First-principles data

formula & symmetry & theory & mean atomic volume [Å^3/atom] \\
\hline
InZrSc5Sn & Amm2 & HSE06 & 23 \\